We ran r2SCAN+rVV10 on Mg₂Sn (110) on CdTe (110) and found that its work of separation is 1.08 J/m², its shortest distance across is 2.79 Å and its interface dipole is -0.0930 eV.
When Pnma SrH2(011) on I-42d CuGaSe2(101) is calculated with r2SCAN+rVV10, the work of separation is 1.17 J/m², the shortest distance across is 1.60 Å and the interface dipole is -1.47 eV.
We ran r2SCAN+rVV10 on Ag₂MoO₄ (110) on BAs (110) and found that its work of separation is 1.53 J/m², its shortest distance across is 1.41 Å and its interface dipole is 0.327 eV.
We ran r2SCAN+rVV10 on CeO₂ (110) on ZrGeTe₄ (010) and found that its work of separation is 0.276 J/m², its shortest distance across is 1.97 Å and its interface dipole is -0.825 eV.
We ran r2SCAN+rVV10 on Nb (110) on TaC (100) and found that its work of separation is 4.03 J/m², its shortest distance across is 2.19 Å and its contact potential is 1.08 eV.
When SrCaSi (001) on TaON (100) is calculated with r2SCAN+rVV10, the work of separation is 1.35 J/m², the shortest distance across is 1.82 Å and the interface dipole is -3.11 eV.
When Cu (111) on ThIr₅ (101̄0) is calculated with r2SCAN+rVV10, the work of separation is 3.35 J/m², the shortest distance across is 2.53 Å and the contact potential is -0.765 eV.
We ran r2SCAN+rVV10 on Ag₂F (011̄1) on Cu (110) and found that its work of separation is 1.93 J/m², its shortest distance across is 2.05 Å and its contact potential is 0.231 eV.
We ran r2SCAN+rVV10 on HoAs (100) on InSb (100) (remark: this method failed a lab check: work of separation) and found that its work of separation is 0.638 J/m².
We ran r2SCAN+rVV10 on P-3m1 Ge2Sb2Te5(0001) on R-3m GeSb2Te4(0001) and found that its work of separation is 0.342 J/m², its shortest distance across is 3.89 Å and its interface dipole is -0.00888 eV.
When NiSi₂ (111) on Ti₅Si₃ (0001) is calculated with r2SCAN+rVV10, the work of separation is 3.19 J/m², the shortest distance across is 2.47 Å and the contact potential is 1.61 eV.
When Ag (100) on Ba₂PCl (101̄4) is calculated with r2SCAN+rVV10 (remark: this method failed a lab check: work of separation), the work of separation is 0.952 J/m².
We ran r2SCAN+rVV10 on Ag (111) on Ba₂TiO₄ (101̄) (remark: this method failed a lab check: work of separation) and found that its work of separation is 0.804 J/m².
When R-3m RbSmO2(0001) on Pnma GeS(100) is calculated with r2SCAN+rVV10, the work of separation is 0.265 J/m², the shortest distance across is 3.58 Å and the interface dipole is -2.08 eV.
When BaNbO₃ (100) on Cu (111), coincidence cell 3 is calculated with r2SCAN+rVV10, the work of separation is 1.54 J/m², the shortest distance across is 3.14 Å and the contact potential is -2.67 eV.
We ran r2SCAN+rVV10 on P21/m ZrSe3(001) on F-43m GaAs(100) and found that its work of separation is 0.275 J/m², its shortest distance across is 2.51 Å and its interface dipole is 0.316 eV.
We ran r2SCAN+rVV10 on PdGa (100) on ferroelectric orthorhombic ZrO₂ (110), coincidence cell 2 (remark: this method failed a lab check: work of separation) and found that its work of separation is 1.33 J/m².
We ran r2SCAN+rVV10 on ZrGe₂ (010) on SnTe (110) (remark: this method failed a lab check: work of separation) and found that its work of separation is 1.32 J/m².
When I-42m Cu2ZnSiTe4(001) on P-3m1 BaMg2Bi2(0001) is calculated with r2SCAN+rVV10, the work of separation is 0.785 J/m², the shortest distance across is 2.61 Å and the interface dipole is 0.299 eV.
When Fm-3m TiC(100) on Pm-3m LiTl(100) is calculated with r2SCAN+rVV10, the work of separation is 1.49 J/m², the shortest distance across is 2.11 Å and the contact potential is 1.98 eV.
We ran r2SCAN+rVV10 on Cu (111) on CaZn₂P₂ (0001) (remark: this method failed a lab check: work of separation) and found that its work of separation is 1.68 J/m².
When K₂PtCl₄ (001) on rhombohedral Al₂O₃ (011̄2) is calculated with r2SCAN+rVV10, the work of separation is 0.341 J/m², the shortest distance across is 2.50 Å and the interface dipole is -2.94 eV.
We ran r2SCAN+rVV10 on P-3m1 TiSe2(0001) on P2/c InNbO4(110) (remark: this method failed a lab check: work of separation) and found that its work of separation is 0.346 J/m².
When Fm-3m Co2FeGa(110) on Pnma GdScO3(001) is calculated with r2SCAN+rVV10 (remark: this method failed a lab check: work of separation), the work of separation is 1.74 J/m².